{"compound": "Al3Te4", "space_group": "Fd-3m", "system": "with the lattice vectors of Ga3Te4", "method": "DFT-PBE", "density of states within about 0.4 eV of the Fermi energy [states/eV per atom]": 0.293}
{"compound": "B2NAs", "space_group": "Pm", "system": "+1.5% shear strain between [001] and [010]", "method": "DFT-PBEsol", "density of states within about 0.4 eV of the Fermi energy [states/eV per atom]": 0.139, "energy difference ΔE with respect to the unstrained lattice [meV/atom]": 1.025, "tangential stress [GPa]": 2.163}